| crystal | case | method | remark | result |
|---|---|---|---|---|
| a-InGaZnO4 model prepared by cooling at 3 K/ps | Ga atom (neighbours O at 1.90, 1.91, 1.95 and 2.04 Å; H at 1.58 Å; nearest metal Ga at 2.81 Å; 1.58 Å from the defect) at interstitial H (charge -1; as H on metal; nearest metals Ga at 1.6 Å, Zn at 2.0 Å, Zn at 2.4 Å, Ga at 3.1 Å and Zn at 3.1 Å) | r²SCAN | such values missed their lab check; a learned potential made the glass; usually not the lowest form at this charge; the sign means little, as η is near 1 | ⁷¹Ga quadrupole coupling C_Q (eQV_zz/h) -26.9 MHz; asymmetry parameter η of the electric field gradient tensor 0.94 |
| amorphous SiO2 with 4.1×10¹⁴ OH/cm² | dimethylbis(methylcyclopentadienyl)hafnium adsorbed, A = 1.45 nm² per cell | transition-state theory on r²SCAN+rVV10 | not checked against measurements; one patch of a glass that a learned potential made; the slab has a lower form | kB T² d ln k_des/dT for molecular desorption at 250 °C 0.93 eV; log10 of the pre-exponential for desorption of the adsorbed molecule without reaction, in s⁻¹, at 250 °C 17.3; decadic logarithm of the molecular desorption rate constant in s⁻¹ at 150 °C 6.3; decadic logarithm of the molecular desorption rate constant in s⁻¹ at 250 °C 8.4; decadic logarithm of the molecular desorption rate constant in s⁻¹ at 350 °C 9.8; decadic logarithm of the molecular desorption rate constant in s⁻¹ at 450 °C 10.8 |
| amorphous HfO2 with 6.7×10¹⁴ OH/cm² | reaction HCOOH → O2CH* + H* (by O-H scission), A = 1.19 nm² per cell | HSE06-D3(BJ)//r²SCAN+rVV10 | not checked against measurements; one patch of a glass that a learned potential made; other bonds change too | energy of the adsorbed products relative to the separated reactants -1.41 eV |
| c-CH2CH2CH2CHCH/Ru(10-15) | - | optB88-vdW//rev-vdW-DF2 | the same calculation in rev-vdW-DF2 missed its lab check | Ead (negative = bound) -1.91 eV; formation energy relative to CH4(g) and H2(g) 2.89 eV |
| clean Ir(111) | C atom (in C2H6B; bonded to 3 H and B, and to Ir of the surface) of reacted BMe3 (split into C2H6B (on Ir) and CH3 (on Ir)), surface concentration Γ = 0.98 nm⁻² | r²SCAN on r²SCAN+rVV10 geometries | other products may be lower | net Bader charge of the carbon atom in the ground state -0.66 e; QTAIM charge of C in the presence of the core hole, including the hole's charge -1.36 e; screening electrons gained by the adsorbate with the core hole (Bader count, which overstates charge transfer) 0.63 |
| amorphous Al2O3 with 7.2 F per nm² | MoF6 adsorbed, 1.11 nm² cell | r²SCAN+rVV10 | a lower, reacted state exists; includes a rearrangement of the surface; one patch of a glass that a learned potential made; the slab has a lower form | d_min(F_molecule–Al_surface) 1.74 angstrom; d_min(Mo_molecule–O_surface) 1.87 angstrom; maximum adsorption-induced Mo–F bond stretching in the molecule 18 %; sum of the Bader net atomic charges over the adsorbed molecule -0.55 e |
| 2×1-reconstructed Si(100) slab with both atoms of every dimer singly H-terminated | Si atom (in C8H11O2Si; bonded to 2 O and C, and to Si of the surface) of the adsorbed product of the step Si-H* + SiPh(OMe)3 → Si-SiPh(OMe)2* + MeOH, surface concentration Γ = 0.85 nm⁻² | PBEsol ΔSCF on r²SCAN+rVV10 geometries | its lab check passed, but had no case like this; the product may have lower forms | Si 2p3/2 BE (vs. E_vac of the adsorbate-free surface, one-point calibration to experiment) 105.50 eV; Si 2p3/2 core-level shift with respect to the substrate line 1.51 eV |